Computed values

Sr8Sn4PO15 in Cmm2
functional: r2SCAN
largest local spin magnetic moment μ_spin: 0.503 μ_B

Ru3Ir2NiAl2 in P4/mmm
functional: SevenNet-0 (machine-learned potential)
G_Hill: 66.24 GPa
E_VRH: 181.2 GPa
c11: 330.2 GPa
c12: 196.5 GPa
c13: 198.8 GPa
c33: 239.8 GPa